| Formula | Space group | Theory | Result |
|---|---|---|---|
| trigonal LiMgIn | P3m1 | r2SCAN, for the best-conducting or the mean polarisation | Epl of the lowest plasmon mode (best-conducting or average polarization) 11.30 eV |
| monoclinic Be₂Si₂As₃P(20-1) slab | C2 | DFT (r2SCAN) | surface energy σ 1.1 J m⁻² |